DFT-r2SCAN predicts that orthorhombic Co-Ir compound Co3Ir (Pmmm) has a free-carrier plasma energy without interband screening of 6.33 eV, a minimum principal-axis bare plasma energy ħω_p,min of 5.86 eV, a first (lowest) plasmon energy of 20.93 eV, a localized surface plasmon resonance quality factor −ε_1/ε_2 at 633 nm of 0.32, a solar absorptance at zero transmittance of 31 % and a visible light transmittance of a 10 nm film of 18 %.
DFT-r2SCAN gives orthorhombic La-Zn-In compound La2Zn5In3 (Ibam) a free-carrier plasma energy without interband screening of 4.12 eV, a minimum principal-axis bare plasma energy ħω_p,min of 3.80 eV, a first (lowest) plasmon energy of 12.16 eV, a localized surface plasmon resonance quality factor −ε_1/ε_2 at 633 nm of 0.10, a solar absorptance at zero transmittance of 40 % and a visible light transmittance of a 10 nm film of 22 %.
r2SCAN+rVV10 predicts that Cs3Y2ThS6 (C2/m) has a free-carrier plasma energy without interband screening of 2.24 eV, a minimum principal-axis bare plasma energy ħω_p,min of 1.95 eV, a first (lowest) plasmon energy of 1.00 eV, a width Δ(ħω) of the transparency band above the plasmon of 0.24 eV, a solar absorptance at zero transmittance of 82 % and a visible light transmittance of a 10 nm film of 93 %.
DFT-r2SCAN predicts that cubic scandium tin boride Sc3SnB (Pm-3m) has a free-carrier plasma energy without interband screening of 1.59 eV, a first (lowest) plasmon energy of 7.61 eV, a solar absorptance at zero transmittance of 52 %, a visible light transmittance of a 10 nm film of 25 % and an avg. Im ε_inter for λ from 800 to 2500 nm of 16.
DFT-r2SCAN predicts that tetragonal barium manganese silver arsenide BaMnAgAs2 (I-4m2) has a free-carrier plasma energy without interband screening of 2.96 eV, a minimum principal-axis bare plasma energy ħω_p,min of 2.46 eV, a first (lowest) plasmon energy of 12.55 eV, a solar absorptance at zero transmittance of 64 %, a visible light transmittance of a 10 nm film of 49 % and a hyperbolic bandwidth of 0.00 eV.
DFT-r2SCAN gives tetragonal Ta-Nb-Ga compound Ta2NbGa (P4/mmm) a free-carrier plasma energy without interband screening of 4.16 eV, a minimum principal-axis bare plasma energy ħω_p,min of 3.86 eV, a first (lowest) plasmon energy of 20.30 eV, a solar absorptance at zero transmittance of 41 %, a visible light transmittance of a 10 nm film of 16 % and a hyperbolic bandwidth of 0.00 eV.
DFT-r2SCAN predicts that rhombohedral Bi1 C1 Zr2 (R3m) has a free-carrier plasma energy without interband screening of 5.05 eV, a minimum principal-axis bare plasma energy ħω_p,min of 2.92 eV, a first (lowest) plasmon energy of 17.85 eV, a solar absorptance at zero transmittance of 43 %, a visible light transmittance of a 10 nm film of 30 % and a hyperbolic bandwidth of 0.00 eV.
DFT-r2SCAN predicts that tetragonal calcium palladium platinum boride CaPd2PtB (P4/mmm) has a free-carrier plasma energy without interband screening of 4.52 eV, a minimum principal-axis bare plasma energy ħω_p,min of 4.33 eV, a first (lowest) plasmon energy of 13.03 eV, a localized surface plasmon resonance quality factor −ε_1/ε_2 at 633 nm of 0.10, a solar absorptance at zero transmittance of 45 % and a visible light transmittance of a 10 nm film of 24 %.
DFT-r2SCAN predicts that tetragonal Ta-Pd-Zn compound TaPd3Zn2 (P4/mmm) has a free-carrier plasma energy without interband screening of 5.51 eV, a minimum principal-axis bare plasma energy ħω_p,min of 5.45 eV, a first (lowest) plasmon energy of 12.26 eV, a localized surface plasmon resonance quality factor −ε_1/ε_2 at 633 nm of 0.41, a solar absorptance at zero transmittance of 36 % and a visible light transmittance of a 10 nm film of 29 %.
DFT-r2SCAN gives tetragonal actinium magnesium mercury hydride AcMgHgH (P4/nmm) a free-carrier plasma energy without interband screening of 4.73 eV, a minimum principal-axis bare plasma energy ħω_p,min of 3.09 eV, a first (lowest) plasmon energy of 8.94 eV, a solar absorptance at zero transmittance of 41 %, a visible light transmittance of a 10 nm film of 24 % and a hyperbolic bandwidth of 0.00 eV.
DFT-r2SCAN gives hexagonal Mg-Ir-In-Sn compound Mg4Ir2InSn (P-6m2) a free-carrier plasma energy without interband screening of 4.85 eV, a minimum principal-axis bare plasma energy ħω_p,min of 3.43 eV, a first (lowest) plasmon energy of 13.70 eV, a localized surface plasmon resonance quality factor −ε_1/ε_2 at 633 nm of 0.24, a solar absorptance at zero transmittance of 44 % and a visible light transmittance of a 10 nm film of 37 %.
DFT-r2SCAN gives orthorhombic Cu2 Ge1 S1 Te2 (Imm2) a free-carrier plasma energy without interband screening of 1.96 eV, a minimum principal-axis bare plasma energy ħω_p,min of 1.38 eV, a first (lowest) plasmon energy of 16.73 eV, a solar absorptance at zero transmittance of 64 %, a visible light transmittance of a 10 nm film of 60 % and a hyperbolic bandwidth of 0.00 eV.
DFT-r2SCAN predicts that monoclinic V-Cr-Co compound V8Cr2Co (C2/m) has a free-carrier plasma energy without interband screening of 4.29 eV, a minimum principal-axis bare plasma energy ħω_p,min of 3.96 eV, a first (lowest) plasmon energy of 10.95 eV, a localized surface plasmon resonance quality factor −ε_1/ε_2 at 633 nm of 0.17, a solar absorptance at zero transmittance of 34 % and a visible light transmittance of a 10 nm film of 16 %.
DFT-r2SCAN gives tetragonal lutetium copper silicide LuCu2Si2 (I4/mmm) a free-carrier plasma energy without interband screening of 4.90 eV, a minimum principal-axis bare plasma energy ħω_p,min of 4.61 eV, a first (lowest) plasmon energy of 17.21 eV, a solar absorptance at zero transmittance of 46 %, a visible light transmittance of a 10 nm film of 28 % and a hyperbolic bandwidth of 0.00 eV.
DFT-r2SCAN gives cubic aluminum selenide Al5Se8 (F-43m) a free-carrier plasma energy without interband screening of 2.00 eV, a first (lowest) plasmon energy of 18.73 eV, a solar absorptance at zero transmittance of 78 %, a visible light transmittance of a 10 nm film of 91 % and an avg. Im ε_inter for λ from 800 to 2500 nm of 3.9.
DFT-r2SCAN predicts that tetragonal La-Ag-In-Ga compound La2Ag3In4Ga (P-4m2) has a free-carrier plasma energy without interband screening of 4.46 eV, a minimum principal-axis bare plasma energy ħω_p,min of 3.49 eV, a first (lowest) plasmon energy of 11.30 eV, a localized surface plasmon resonance quality factor −ε_1/ε_2 at 633 nm of 0.20, a solar absorptance at zero transmittance of 40 % and a visible light transmittance of a 10 nm film of 27 %.